[optB88-vdW//rev-vdW-DF2] SiH4* → SiH3* + H* on Mo(110) already carrying 5.3 × 10¹⁴ Cl adatoms/cm², in-plane cell area 1.12 nm² (remark: the same calculation in rev-vdW-DF2 missed its lab check on clean surfaces' barriers; the layer rearranges into a higher form than its reference, and a lower one may exist; the clean surface's value is doubtful): transition-state energy relative to that on the clean surface, both referenced to the gas phase = 0.88 eV
[rev-vdW-DF2] reaction Rh(cod)(Cp)* → Rh(cyclo[CCHCHCHCH])(cod)* + H* on Rh(111) precovered with 5.7 NH per nm², 1.57 nm² cell, cod: 1,5-cyclooctadiene (remark: this method missed its lab check on clean surfaces' barriers; it binds differently on the clean surface): transition-state energy relative to that on the clean surface, both referenced to the gas phase = 0.86 eV
[RPBE//rev-vdW-DF2] the reaction Ru(EtCp)(dmpd)* → Ru(dmpd)* + (EtCp)* on Ru(0001) precovered with 1.3 (EtCp) per nm², 1.59 nm² cell, dmpd: 2,4-dimethylpentadienyl (remark: DFT didn't follow the whole path; the saddle is mainly another motion than the bond's breaking; the clean surface's value is doubtful): transition-state energy relative to that on the clean surface, both referenced to the gas phase = 0.74 eV